- manganese diffusion along the (11-21)[1-100] symmetric tilt grain boundary in hexagonal close-packed ruthenium: DFT (PBEsol) (remark: the same calculation in r2SCAN missed its lab check) segregation energy from its most stable site in bulk Ru (negative if bound) -0.24 eV